Calculated properties

protolytic ligand substitution of HfCl4(g) with (CH3)2NNH2(g) that produces Hf(CH3N(CH3)NH)Cl3(g) and releases HCl(g) by transition-state theory with Eckart tunneling on ωB97M-V//ωB97X-D3(BJ) (remark: this method missed its lab check on rates) → common logarithm of the limiting high-pressure reaction probability per collision at 100 °C -7.0, common logarithm of the limiting high-pressure reaction probability per collision at 200 °C -6.7, common logarithm of the limiting high-pressure reaction probability per collision at 300 °C -6.5, common logarithm of the limiting high-pressure reaction probability per collision at 400 °C -6.3
gas-phase ligand-exchange reaction WO2(CH3)Cl + Al(CH3)3 → WO2(CH3)2 + Al(CH3)2Cl by transition-state theory with Eckart tunneling on ωB97M-V//ωB97X-D3(BJ) (remark: not checked against measurements; overstated, as the saddle lies below the reactants; the pair may be trapped as a complex) → common logarithm of the limiting high-pressure reaction probability per collision at 100 °C -0.1, common logarithm of the limiting high-pressure reaction probability per collision at 200 °C -0.9, common logarithm of the limiting high-pressure reaction probability per collision at 300 °C -1.8, common logarithm of the limiting high-pressure reaction probability per collision at 400 °C -2.5
gas-phase ligand exchange Rh(hfac)(CO)2 + SiH2I2 → RhI(CO)2 + SiH2IOC(CF3)(CHC(CF3)(O)), hfac: hexafluoroacetylacetonate by transition-state theory with Eckart tunneling on ωB97M-V//ωB97X-D3(BJ) (remark: not checked against measurements) → common logarithm of the limiting high-pressure reaction probability per collision at 100 °C -16.1, common logarithm of the limiting high-pressure reaction probability per collision at 200 °C -14.1, common logarithm of the limiting high-pressure reaction probability per collision at 300 °C -12.8, common logarithm of the limiting high-pressure reaction probability per collision at 400 °C -11.9
the gas-phase abstraction Si(CH3)4 + H → Si(CH2)(CH3)3 + H2 by transition-state theory with Eckart tunneling on ωB97M-V//ωB97X-D3(BJ) → common logarithm of the limiting high-pressure reaction probability per collision at 100 °C -6.2, common logarithm of the limiting high-pressure reaction probability per collision at 200 °C -5.2, common logarithm of the limiting high-pressure reaction probability per collision at 300 °C -4.6, common logarithm of the limiting high-pressure reaction probability per collision at 400 °C -4.1
gas-phase ligand-exchange reaction NiCl2 + SiH2Cl2 → NiHCl + SiHCl3 by transition-state theory with Eckart tunneling on ωB97M-V//ωB97X-D3(BJ) (ωB97X-V for some structures) (remark: not checked against measurements) → common logarithm of the limiting high-pressure reaction probability per collision at 100 °C -9.5, common logarithm of the limiting high-pressure reaction probability per collision at 200 °C -8.5, common logarithm of the limiting high-pressure reaction probability per collision at 300 °C -7.8, common logarithm of the limiting high-pressure reaction probability per collision at 400 °C -7.3
gas-phase ligand-exchange reaction Al(CH3)2Cl + SiCl(CH3)3 → Al(CH3)Cl2 + Si(CH3)4 by transition-state theory with Eckart tunneling on ωB97M-V//ωB97X-D3(BJ) (remark: not checked against measurements) → common logarithm of the limiting high-pressure reaction probability per collision at 100 °C -18.1, common logarithm of the limiting high-pressure reaction probability per collision at 200 °C -15.6, common logarithm of the limiting high-pressure reaction probability per collision at 300 °C -14.0, common logarithm of the limiting high-pressure reaction probability per collision at 400 °C -12.8